First-principles data

| Crystal | Space group | Functional | Result |
|---|---|---|---|
| orthorhombic CN2Nb2Ru2 | No. 44 | PET-MAD-S 1.6 (machine-learned potential) | min. optical phonon freq. at Γ (imag. as negative) -137.8 cm⁻¹ |
| rhombohedral Au3SnSr2 | No. 166 | PET-OMat-S (machine-learned potential) | mean atomic volume 24.9 Å³ per atom |
| tetragonal BaMg | No. 123 | PBEsol | bulk resistivity at room temperature 28.1 uOhm cm |
| monoclinic CrCu2O4Sc | No. 12 | mBEEF | maximum local spin moment 2.935 μB |